At the HSE06 band edges on the r²SCAN+rVV10 line-up level, a shorted metal-ferroelectric-metal structure of Pca2_1 Hf0.5Zr0.5O2(001) with Ti-terminated TiN(111) as top and bottom electrodes (thickness 8 cation planes, ordered alloy, rock-salt TiN strained to the film's in-plane lattice, abrupt single-domain, P relative to the cubic fluorite reference, Pt in place of the metal of the top interface's first electrode plane, P oriented toward the top interface) (remark: this method missed its lab check; an electrode reconstructed) shows an electron barrier (interface that the polarization points away from) of 1.55 eV, an electron barrier (interface that the polarization points toward) of 3.26 eV, a hole barrier (interface that the polarization points away from) of 4.26 eV and a hole barrier (interface that the polarization points toward) of 2.55 eV.